DFT results

When MgLa₂Ca (No. 71) is calculated with r2SCAN, the permittivity at 633 nm (ε1) is -12 and the permittivity at 633 nm (ε2) is 19.

We ran r2SCAN on Zn₂Ir₇Y₃ (No. 166) and found that its permittivity at 633 nm (ε1) is -13 and its permittivity at 633 nm (ε2) is 29.